vdW-DF2 run on ordered MoVSe3.5Te0.5 (space group Cm), neutral vanadium self-interstitial, 24-atom cell (remark: doubtful: the cells may differ in a second way, such as a distortion that only some of them made, so their differences needn't come from the stated change) finished: DOS within ~0.4 eV of EF = 0.596 states/eV per atom, near-EF spin polarization = 7.34 %, total magnetic moment per cell = 2.319 μ_B, maximum site-projected spin moment = 2.141 μ_B
MS1 run on Ni2AlGe3 (space group C222_1) finished: DOS within ~0.4 eV of EF = 0.267 states/eV per atom
HSE06+D3(BJ) run on ordered Hf0.5Ti0.5SeTe (space group Cm) finished: DOS within ~0.2 eV of EF = 0.120 states/eV per atom
r2SCAN+rVV10 run on ZrPt7Si2 (space group I4/mmm), (100) surface, 7.9 Å film finished: workfunction = 5.10 eV
HSE06 run on SrPt3Si2 (space group P6_3/mmc), neutral Si_Pt defect (12-fold site), 36-atom cell (remark: doubtful) finished: DOS within ~0.4 eV of EF = 0.314 states/eV per atom
PBEsol run on bct Sn (space group I4/mmm), (001) surface, 21.9 Å film finished: surface energy = 0.51 J m⁻² [measured: Sn (I41/amd): mean surface energy 0.685 J/m² (at the melting point)]
HSE06 run on PdRhSe3 (space group R-3), (10-10) surface, 3.7 Å film finished: electron affinity (EA) = 4.77 eV
PBEsol run on LaIrAl2 (space group Cmcm), (001) surface, 14.6 Å film finished: computed VBM–CBM gap = 0.00 eV
r2SCAN+D3(BJ) run on GaAl2N2P (space group P3m1), (11-20) surface, 5.0 Å film finished: computed Eg^dir = 1.383 eV
SOGGA run on Na5AuBr4 (space group C2/m) finished: directionally averaged hole effective mass (harmonic mean) = 1.332 m₀
r2SCAN run on Mg14CrGa (space group P-6m2), neutral Mg vacancy (next to 12 Mg), 32-atom cell finished: DOS within ~0.4 eV of EF = 0.362 states/eV per atom, near-EF spin polarization = -5.26 %, total magnetic moment per cell = 8.481 μ_B, maximum site-projected spin moment = 4.037 μ_B
PBEsol run on Pb6Se5S (space group P-62m) finished: G_Hill = 23.68 GPa, Young's modulus (Voigt–Reuss–Hill average) = 61.77 GPa, largest normal-mode wavenumber at the simulation cell's Brillouin-zone center = 167.0 cm-1, alloy formation enthalpy from the P63/mmc parent compounds PbS and PbSe = 2.795 meV atom⁻¹, Poisson's ratio (Hill) = 0.304, polycrystalline longitudinal elastic wave velocity vl = 3.210 km/s
PBEsol run on NbWSi3C5 (space group P3m1), neutral Cu interstitial, 40-atom cell, from the pure elements (remark: doubtful: the cells may differ in a second way, such as a distortion that only some of them made, so their differences needn't come from the stated change) finished: E_f = -0.04 eV
BEEF-vdW run on Rh4Co (space group R-3m), (10-11) surface, 6.9 Å film (remark: doubtful: it includes the strain energy of another functional's geometry) finished: surface energy = 2.30 J m⁻²
LDA run on AsP, nanosheet (remark: doubtful) finished: VBM depth below vacuum = 6.30 eV
SG4 run on CsHg2GaSe4 (space group I222), (001) surface, 13.7 Å film finished: electron affinity (EA) = 3.77 eV